δ-WN in P-6m2, +3% uniaxial strain along [0001] by r2SCAN-L => near-Fermi-level density of states (DOS, window half-width ≈ 0.2 eV) 0.560 states/eV per atom, Fermi velocity averaged over the Fermi surface 6.722 10⁵ m/s, energy difference ΔE with respect to the unstrained lattice 13.04 meV atom⁻¹, uniaxial normal stress (compression negative) 14.96 GPa
orthorhombic Sc$_{3}$HfN$_{4}$ in Cmmm by optB88-vdW => near-Fermi-level density of states (DOS, window half-width ≈ 0.2 eV) 0.147 states/eV per atom
hexagonal MoP, (11-20) in-plane biaxial strain of +1% by HSE06 hybrid DFT => near-Fermi-level density of states (DOS, window half-width ≈ 0.2 eV) 0.291 states/eV per atom, Fermi velocity averaged over the Fermi surface 7.819 10⁵ m/s, energy difference ΔE with respect to the unstrained lattice 4.608 meV atom⁻¹, average of the two in-plane principal stresses (tension taken as positive) 5.260 GPa
orthorhombic MnFe$_{6}$Ni in Pmm2 by BEEF-vdW => near-Fermi-level density of states (DOS, window half-width ≈ 0.2 eV) 1.033 states/eV per atom, near-E$_{F}$ spin polarization -5.00 %, highest spin magnetic moment among all atomic sites 2.786 μB